1. Y2WRuB4 in Pmn21: r²SCAN, from the Fermi surface mean plasma frequency 0.97 eV
2. CaTc4P2 in Cmmm: r²SCAN, from the Fermi surface mean plasma frequency 3.61 eV
3. Nd2SbTe3 in P4mm: r²SCAN+rVV10, from the Fermi surface mean plasma frequency 4.02 eV
4. ScHfI6 in R3: r²SCAN+rVV10, from the Fermi surface mean plasma frequency 0.98 eV
5. Sr3Hg6Cd5Te2 in R-3m: r²SCAN+rVV10, from the Fermi surface mean plasma frequency 4.33 eV
6. Ti7Ru4Cu4 in I4/mmm: r²SCAN, from the Fermi surface mean plasma frequency 2.99 eV
7. TiRhP in Pnma: r²SCAN, from the Fermi surface mean plasma frequency 1.12 eV
8. Y7C3OI6 in Pmma: r²SCAN+rVV10, from the Fermi surface mean plasma frequency 1.40 eV